CsThI2Cl3 (Imma) by r2SCAN -> density ρ 3.66 g/cm^3, ΔE vs. competing phases 65 meV atom⁻¹, cohesive energy per atom 3.94 eV atom⁻¹
LiSn2Te3 (P3112) by r2SCAN -> magnetic moment per atom 0.0 μ_B/atom
boron nitride (P6_3/mmc) by r2SCAN -> density ρ 2.21 g/cm^3, ΔE vs. competing phases -1241 meV atom⁻¹, cohesive energy per atom 6.87 eV atom⁻¹; vs measured: density = 2.25 g/cm³ (graphite-like, crystal specific gravity), cohesive energy = 6.6 eV per atom (hexagonal)
Ca4CoO5 (R3m) by r2SCAN+U+rVV10 -> average volume per atom 13 Å³/atom
silver(I) hexafluoroarsenate (R-3) by r2SCAN+U -> formation energy -2.1 eV atom⁻¹
tribarium tungstate (Fm-3m) by r2SCAN -> formation energy -2.8 eV atom⁻¹
Li3CuB2 (P3m1) by r2SCAN -> average volume per atom 12 Å³/atom
Li3Ti2O5 (C2/m) by r2SCAN -> maximum magnetic moment on an individual atom 0.31 Bohr magnetons, J_s 0.00 T, E(lowest non-FM order) − E(FM) -5 meV per magnetic atom